DFT results

With HSE06 ΔSCF on r2SCAN geometries, we obtain for an In atom (with a share of the trapped electrons; neighbours O at 2.06, 2.15 and 2.16 Å; nearest metal In at 2.87 Å; 3.64 Å from the defect) at an O vacancy holding one H (charge -1; as H on metal; the missing O was bonded to 2 In and 1 Zn; nearest metals In at 2.0 Å, In at 2.1 Å, Zn at 2.4 Å, Ga at 2.8 Å and Ga at 2.9 Å) in amorphous InGaZnO$_4$ (a-InGaZnO$_4$) (remark: not checked against measurements; a learned potential made the glass; metals trap two of the electrons, and in HSE06 such forms are almost never as stable as charge +1; without the cell's charged background, about 0.2 eV higher per unit of positive charge) an In 3d chemical shift in binding energy, referenced to the average of all In sites in the defect-free film of -0.56 eV.